Computed values

Crystal	Symmetry	Method	Result
S2Sb3ScSe4	Pm	rVV10	formation energy from the elements -0.7 eV per atom
FeIr3	I4/mmm	SevenNet-l3i5 (machine-learned potential)	lowest zone-center optical phonon frequency (negative if imaginary) 85.58 1/cm